Simulation summary

Q: What does HSE06+D3 give for a 2D sheet of ordered Hf0.5Zr0.5SSe in P21/m, #11 (2L)?
A: The average distance from each atom to its closest neighbor is 2.578 Å, the thickness excluding van der Waals radii is 9.455 Å and the average spacing between adjacent layers is 6.271 Å.

Q: What does DFT-HSE06 give for the (001) facet of RhTaO4 in P2/c, #13 (10.2 Å thick)?
A: The average distance from each atom to its closest neighbor is 1.912 Å, the film thickness measured between the outermost atomic centers is 9.309 Å and the shortest interatomic distance d_min is 1.830 Å.

Q: What does DFT-PBEsol give for the (001) surface of Fe5Al6 in Immm (5.9 Å film)?
A: The average distance from each atom to its closest neighbor is 2.415 Å, the film thickness measured between the outermost atomic centers is 4.151 Å and the shortest interatomic distance d_min is 2.371 Å.

Task: estimate the DFT-PBEsol result for the (010) facet of CoFe in Cmme, #67 (4.0 Å thick).
Answer: average distance from each atom to its closest neighbor 2.356 Å, film thickness measured between the outermost atomic centers 1.966 Å and shortest interatomic distance d_min 2.313 Å

Task: estimate the r²SCAN+rVV10 result for a 2D sheet of WSnS4 in Cm, #8 (2L).
Answer: average distance from each atom to its closest neighbor 2.439 Å, thickness excluding van der Waals radii 9.133 Å and average spacing between adjacent layers 5.982 Å

Task: estimate the DFT-r2SCAN result for the (110) facet of ScNiSn in F-43m, #216 (8.6 Å thick).
Answer: average distance from each atom to its closest neighbor 2.526 Å, film thickness measured between the outermost atomic centers 6.431 Å and shortest interatomic distance d_min 2.495 Å

Q: What does DFT-r2SCAN give for the (100) facet of TiRu4Ge3 in I4/mmm, #139 (6.4 Å thick)?
A: The average distance from each atom to its closest neighbor is 2.525 Å, the film thickness measured between the outermost atomic centers is 4.657 Å and the shortest interatomic distance d_min is 2.470 Å.

Task: estimate the rVV10 result for a 2D sheet of ZrVSe4 in P2/m, #10 (1 monolayer).
Answer: average distance from each atom to its closest neighbor 2.596 Å, thickness excluding van der Waals radii 3.264 Å, a-axis lattice constant 3.627 Å and b lattice parameter 6.299 Å

Q: What does DFT-r2SCAN give for the (100) facet of BaSrCa2Sb2O in I4mm, #107 (4.8 Å thick)?
A: The average distance from each atom to its closest neighbor is 2.712 Å, the film thickness measured between the outermost atomic centers is 4.720 Å and the shortest interatomic distance d_min is 2.274 Å.

Q: What does DFT-HSE06 give for the (100) facet of ordered CdS0.4Te0.6 in Imm2, #44 (8.8 Å thick)?
A: The average distance from each atom to its closest neighbor is 2.617 Å, the film thickness measured between the outermost atomic centers is 7.494 Å and the shortest interatomic distance d_min is 2.482 Å.

Q: What does HSE06+D3 give for a 2D sheet of CdAlCl4 in P-1, #2 (1 monolayer)?
A: The average distance from each atom to its closest neighbor is 2.222 Å, the thickness excluding van der Waals radii is 5.971 Å, the a-axis lattice constant is 6.644 Å and the b lattice parameter is 6.650 Å.

Q: What does DFT-r2SCAN give for the (001) surface of CdGeO3 in C2/c (5.3 Å film)?
A: The average distance from each atom to its closest neighbor is 1.824 Å, the film thickness measured between the outermost atomic centers is 4.336 Å and the shortest interatomic distance d_min is 1.707 Å.

Q: What does DFT-r2SCAN give for the (010) facet of BaAuSbSe3 in P21/m, #11 (8.1 Å thick)?
A: The average distance from each atom to its closest neighbor is 2.634 Å, the film thickness measured between the outermost atomic centers is 7.418 Å and the shortest interatomic distance d_min is 2.425 Å.

Q: What does DFT-r2SCAN give for the (100) surface of ZrAuAl2 in Cmcm (10.2 Å film)?
A: The average distance from each atom to its closest neighbor is 2.660 Å, the film thickness measured between the outermost atomic centers is 8.381 Å and the shortest interatomic distance d_min is 2.559 Å.

Q: What does DFT-r2SCAN give for the (110) facet of La3Cu in P4/mmm, #123 (10.3 Å thick)?
A: The average distance from each atom to its closest neighbor is 3.048 Å, the film thickness measured between the outermost atomic centers is 7.912 Å and the shortest interatomic distance d_min is 2.927 Å.

Task: estimate the r²SCAN+D3(BJ) result for a sheet of PdBr3 in C2/m (3 layers).
Answer: average distance from each atom to its closest neighbor 2.512 Å, thickness excluding van der Waals radii 14.56 Å and average spacing between adjacent layers 5.796 Å